First-principles data

[r²SCAN] Cd₃HgSeTe₃ (space group No. 8): hole mass (harmonic mean over directions) = 0.155 m_e
[HSE06+D3(BJ)] InLaS₃ (space group No. 36): onset of strong absorption (10 per μm) = 3.768 eV, reflectance at 589 nm = 17.64 %, refractive index at 589 nm = 2.448, extinction coefficient at 589 nm = 0.000, refractive index at 193 nm = 2.119, extinction coefficient at 193 nm = 1.647